DFT results

DFT-r2SCAN run on monoclinic La2RhZn intermetallic (space group P2_1/m, No. 11) finished: mass density = 7.16 g/cm^3, E_compound − E_competing phases = 20 meV per atom, cohesive energy = 4.26 eV/atom, electronic DOS g(EF) = 0.69 per eV per atom
DFT-r2SCAN run on orthorhombic tantalum nickel boride TaNiB (space group Pnma, No. 62) finished: mass density = 12.79 g/cm^3, E_compound − E_competing phases = -29 meV per atom, cohesive energy = 6.94 eV/atom, electronic DOS g(EF) = 0.08 per eV per atom
DFT-r2SCAN run on CuCrTi2S6 (space group P312) finished: highest magnetic moment on any atom = 2.65 μ_B, spontaneous magnetization = 0.00 T, FM stabilisation energy against the most favourable competing order = -4.1 meV per magnetic atom
DFT-HSE06 run on triclinic Cu3Gd11CeSrO24 (space group P1, No. 1) finished: calculated energy gap = 2.4 eV